Simulation summary

Formula & System & Functional & Remark & ¹⁷O quadrupole coupling constant (C_Q) [MHz] & EFG tensor asymmetry \\
\hline
a-InGaZnO4 (cooling rate 3 K/ps) & O atom (bonded to 3 In and 1 Ga; 3.59 Å from the defect) at interstitial H (charge +1; as a hydroxyl; nearest metals Zn at 2.4 Å, In at 2.7 Å, Zn at 2.9 Å, Ga at 3.0 Å and Zn at 3.0 Å) & r²SCAN & such values missed their lab check; a learned potential made the glass; includes a lasting rearrangement of the glass & -2.05 & 0.37 \\